With PBEsol, we obtain for the neutral Vac$_\text{Cl}$ defect (site 3 of 3) in CuFeCl$_{3}$Br (P1) (24-atom simulation cell) (remark: doubtful: the moment doesn't fit the electron count, so bands are partly filled on this k-mesh) a net spin moment of the cell of 0.511 μB and a largest spin moment on one atom of 3.529 μB.

Calculations on LuWN$_{3}$ (C2/c) with r2SCAN yield a calculated band gap of 2.41 eV.

With MACE-MPA-0 (machine-learned potential), we obtain for CoAg$_{2}$Cu$_{3}$ (P-3m1) a volume of 14.0 Å³ per atom.

With HSE06, we obtain for the neutral Vac$_\text{N}$ defect in Hf$_{4}$ZnAlN$_{2}$ (P-6m2) (32-atom cell, μ$_{i}$ = μ$_{i}$(pure element)) (remark: doubtful: it includes the strain energy of another functional's geometry) a formation energy of 4.57 eV.

With PBEsol, we obtain for NiZn$_{2}$Al$_{6}$ (10-10) (P-62m) (17.9 Å thick film) (remark: doubtful: the k-mesh, or the interpolation on it, may be too coarse) a density of states within about 0.2 eV of the Fermi level of 0.307 states/eV per atom.

With HSE06, we obtain for the neutral Vac$_\text{Al}$ defect (next to 9 Al and 5 Co) in Co$_{2}$Al$_{3}$ (I4/mmm) (aluminum-rich, 25 atoms/cell) (remark: doubtful: it includes the strain energy of another functional's geometry) a formation energy of 2.76 eV.

With r2SCAN+rVV10, we obtain for a neutral Pb-on-Se antisite (site 1 of 3) in Pb5SSe3Te (Cm) (30-atom cell, from the pure elements) (remark: doubtful) a formation energy of 2.77 eV.

With PBEsol, we obtain for Pt$_{4}$Cu$_{3}$Sn (I4/mmm) (remark: without LO-TO splitting) a highest zone-center phonon frequency of 226 cm⁻¹.

With PBEsol, we obtain for NbW$_{2}$Si$_{6}$ (I4/mmm) a volume of 13.7 Å³ per atom.

Calculations on the neutral Vac$_\text{Cu}$ defect in BaCu (R-3m) (barium-rich, 28 atoms/cell) with PBEsol yield a formation energy of 0.40 eV.

With HSE12, we obtain for BaMn$_{2}$Bi$_{2}$ (1 0 0) (I4/mmm) (9.1 Å thick film) (remark: not the ground state) a density of states within about 0.2 eV of the Fermi level of 0.238 states/eV per atom, a spin polarisation near the Fermi level of -34.13 % and a largest spin moment on one atom of 4.545 μB.

Calculations on the neutral Vac$_\text{Mg}$ defect in MgTi$_{2}$Rh$_{3}$ (P4/mmm) (24-atom simulation cell) with r2SCAN+SOC yield a density of states within about 0.4 eV of the Fermi level of 0.636 states/eV per atom.

With HSE06, we obtain for the neutral Ni$_\text{Ti}$ defect in TiNi$_{5}$Si (P4/mmm) (28-atom cell, μ$_{i}$ = μ$_{i}$(pure element)) (remark: doubtful: it includes the strain energy of another functional's geometry) a formation energy of 1.86 eV.

With mTASK, we obtain for a thin (110)-oriented layer of BeGeN$_{2}$ (thickness t ≈ 7 Å (ordered-cell indices), Cd substitution at the outermost Be sites) an ionization potential of 3.64 eV.

Calculations on a neutral Pd vacancy (site 2 of 2) in CrPtPd6 (P4/mmm) (32-atom cell) with r2SCAN+rVV10 (remark: doubtful) yield a net spin moment of the cell of 8.483 μB.

With HSE06, we obtain for Ta$_{5}$Ti$_{3}$C$_{8}$ (R3m) (remark: doubtful: it includes the strain energy of another functional's geometry) a formation energy of -0.88 eV per atom.